Calculated properties

Formula  Symmetry  System  Functional  Surface energy γ [J m-2]
alpha-CsCl  Pm-3m  (211) surface  DFT-r2SCAN  0.2
Nd₂Rh₂Pd₄B  P4/mmm, no. 123  (100) slab  DFT-r2SCAN  1.7
V₃MoO₆  R32, no. 155  (10-14) slab  DFT-r2SCAN  1.4
La₂N₂S  C2/c, no. 15  (101) slab  DFT-r2SCAN  0.7
C40 NbSi2  P6222  (21-31) surface  DFT-r2SCAN  2.2
Zr₆CuO  P-1, no. 2  (010) slab  DFT-r2SCAN  1.7
Ca2Ag5  Ibam  (120) surface  DFT-r2SCAN  0.8
Bi3AsTe6  Pm  (001) surface  r2SCAN+rVV10  0.2